Simulation summary

DFT-r2SCAN predicts that BaNi4As2 (space group Cmmm) has an absorption of a small sphere in water (400 to 700 nm) of 24 μm²/μm³ and an absorption of a small sphere in water (700 to 1350 nm) of 5.7 μm²/μm³.
DFT-r2SCAN predicts that Mo14NbSc (space group Cmmm) has an absorption of a small sphere in water (400 to 700 nm) of 9.8 μm²/μm³ and an absorption of a small sphere in water (700 to 1350 nm) of 3.5 μm²/μm³.
r2SCAN+rVV10 gives Ag3ScSr2Sb4 (space group P-4m2) an absorption of a small sphere in water (400 to 700 nm) of 14 μm²/μm³ and an absorption of a small sphere in water (700 to 1350 nm) of 11 μm²/μm³.
DFT-r2SCAN gives Ni7Zr3As4 (space group C2/m) an absorption of a small sphere in water (400 to 700 nm) of 13 μm²/μm³ and an absorption of a small sphere in water (700 to 1350 nm) of 4.6 μm²/μm³.
DFT-r2SCAN predicts that NaCu3MnS4 (space group P-43m) has an absorption of a small sphere in water (400 to 700 nm) of 10 μm²/μm³ and an absorption of a small sphere in water (700 to 1350 nm) of 11 μm²/μm³.
DFT-r2SCAN predicts that Zn2Ag8Ca (space group C2/m) has an absorption of a small sphere in water (400 to 700 nm) of 19 μm²/μm³ and an absorption of a small sphere in water (700 to 1350 nm) of 3.0 μm²/μm³.
r2SCAN+rVV10 gives ordered La3GeTe0.5Se1.5 (space group C2/m) an absorption of a small sphere in water (400 to 700 nm) of 15 μm²/μm³ and an absorption of a small sphere in water (700 to 1350 nm) of 9.3 μm²/μm³.
DFT-r2SCAN gives Au3Ag2La4 (space group C2/m) an absorption of a small sphere in water (400 to 700 nm) of 28 μm²/μm³ and an absorption of a small sphere in water (700 to 1350 nm) of 4.8 μm²/μm³.
DFT-r2SCAN gives Ta5WMn4 (space group P4/mmm) an absorption of a small sphere in water (400 to 700 nm) of 8.0 μm²/μm³ and an absorption of a small sphere in water (700 to 1350 nm) of 3.4 μm²/μm³.
r2SCAN+rVV10 gives Zr3Te2S4 (space group P3m1) an absorption of a small sphere in water (400 to 700 nm) of 14 μm²/μm³ and an absorption of a small sphere in water (700 to 1350 nm) of 3.3 μm²/μm³.
DFT-r2SCAN gives Sc4Cu3Zn (space group Pmmm) an absorption of a small sphere in water (400 to 700 nm) of 23 μm²/μm³ and an absorption of a small sphere in water (700 to 1350 nm) of 10 μm²/μm³.
DFT-r2SCAN predicts that Al2GaCu8 (space group C2/m) has an absorption of a small sphere in water (400 to 700 nm) of 21 μm²/μm³ and an absorption of a small sphere in water (700 to 1350 nm) of 1.9 μm²/μm³.
DFT-r2SCAN predicts that Pt3LaSb (space group I4mm) has an absorption of a small sphere in water (400 to 700 nm) of 15 μm²/μm³ and an absorption of a small sphere in water (700 to 1350 nm) of 5.4 μm²/μm³.
DFT-r2SCAN gives Pd6CuIn5 (space group Immm) an absorption of a small sphere in water (400 to 700 nm) of 32 μm²/μm³ and an absorption of a small sphere in water (700 to 1350 nm) of 2.6 μm²/μm³.
r2SCAN+rVV10 gives Ca2ZnBi2 (space group Ibam) an absorption of a small sphere in water (400 to 700 nm) of 8.4 μm²/μm³ and an absorption of a small sphere in water (700 to 1350 nm) of 1.0 μm²/μm³.
DFT-r2SCAN predicts that Pt4Sr2GeSb3 (space group P-4m2) has an absorption of a small sphere in water (400 to 700 nm) of 26 μm²/μm³ and an absorption of a small sphere in water (700 to 1350 nm) of 7.0 μm²/μm³.
DFT-r2SCAN gives Al2Pd2Sc (space group C2/m) an absorption of a small sphere in water (400 to 700 nm) of 16 μm²/μm³ and an absorption of a small sphere in water (700 to 1350 nm) of 6.0 μm²/μm³.
DFT-r2SCAN predicts that zinc monoarsenide (space group Imm2) has an absorption of a small sphere in water (400 to 700 nm) of 16 μm²/μm³ and an absorption of a small sphere in water (700 to 1350 nm) of 4.5 μm²/μm³.
DFT-r2SCAN gives Sr2Pt4AuSb3 (space group P-4m2) an absorption of a small sphere in water (400 to 700 nm) of 22 μm²/μm³ and an absorption of a small sphere in water (700 to 1350 nm) of 8.0 μm²/μm³.
DFT-r2SCAN gives HfFeCoSn (space group F-43m) an absorption of a small sphere in water (400 to 700 nm) of 10 μm²/μm³ and an absorption of a small sphere in water (700 to 1350 nm) of 6.3 μm²/μm³.
DFT-r2SCAN gives CaAg2Zn9 (space group R-3m) an absorption of a small sphere in water (400 to 700 nm) of 10 μm²/μm³ and an absorption of a small sphere in water (700 to 1350 nm) of 3.2 μm²/μm³.
DFT-r2SCAN gives Ag12In3Sn (space group P4/mmm) an absorption of a small sphere in water (400 to 700 nm) of 20 μm²/μm³ and an absorption of a small sphere in water (700 to 1350 nm) of 1.5 μm²/μm³.
DFT-r2SCAN gives Bi3ZnHf5 (space group P63/mcm) an absorption of a small sphere in water (400 to 700 nm) of 14 μm²/μm³ and an absorption of a small sphere in water (700 to 1350 nm) of 4.4 μm²/μm³.
DFT-r2SCAN gives RhLa2CaBa (space group P4/mmm) an absorption of a small sphere in water (400 to 700 nm) of 26 μm²/μm³ and an absorption of a small sphere in water (700 to 1350 nm) of 7.5 μm²/μm³.
DFT-r2SCAN gives iron tetraboride (space group P63/mmc) an absorption of a small sphere in water (400 to 700 nm) of 16 μm²/μm³ and an absorption of a small sphere in water (700 to 1350 nm) of 6.1 μm²/μm³.
DFT-r2SCAN predicts that PdBiS (space group P213) has an absorption of a small sphere in water (400 to 700 nm) of 14 μm²/μm³ and an absorption of a small sphere in water (700 to 1350 nm) of 5.4 μm²/μm³.
DFT-r2SCAN predicts that RhY4Se3 (space group Cmmm) has an absorption of a small sphere in water (400 to 700 nm) of 14 μm²/μm³ and an absorption of a small sphere in water (700 to 1350 nm) of 16 μm²/μm³.
DFT-r2SCAN predicts that RhNiLaGe2 (space group P4/nmm) has an absorption of a small sphere in water (400 to 700 nm) of 17 μm²/μm³ and an absorption of a small sphere in water (700 to 1350 nm) of 6.6 μm²/μm³.
DFT-r2SCAN predicts that CaLa2Ag2Al7 (space group R-3m) has an absorption of a small sphere in water (400 to 700 nm) of 12 μm²/μm³ and an absorption of a small sphere in water (700 to 1350 nm) of 3.8 μm²/μm³.
r2SCAN+rVV10 predicts that orthorhombic copper(II) selenide has an absorption of a small sphere in water (400 to 700 nm) of 20 μm²/μm³ and an absorption of a small sphere in water (700 to 1350 nm) of 17 μm²/μm³.
DFT-r2SCAN gives Ni4TmB (space group P6/mmm) an absorption of a small sphere in water (400 to 700 nm) of 16 μm²/μm³ and an absorption of a small sphere in water (700 to 1350 nm) of 4.5 μm²/μm³.
DFT-r2SCAN gives Ag2Zn2Ga3 (space group C2/m) an absorption of a small sphere in water (400 to 700 nm) of 8.2 μm²/μm³ and an absorption of a small sphere in water (700 to 1350 nm) of 1.9 μm²/μm³.